Simulation summary

- Eu<sub>3</sub>HgSTe<sub>3</sub> [R3m]: LDA+U electronic density of states near the Fermi level (within about 0.2 eV) 0.106 states/eV per atom, spin polarization ratio near the Fermi energy 83.58 %, highest spin moment of any atom 6.747 μB